| Compound | Space group | Functional | Atomic volume [Å³ per atom] |
|---|---|---|---|
| P2Sb2S3 | R-3m, No. 166 | r2SCAN+D3(BJ) | 20.9 |
| V2TiMoSi4 | Pm, No. 6 | DFT (PBEsol) | 13.5 |
| Mg3Y4Al | P4/mmm | DFT (r2SCAN) | 26.6 |
| Zn4OTe3 | P-43m, No. 215 | DFT (r2SCAN) | 23.4 |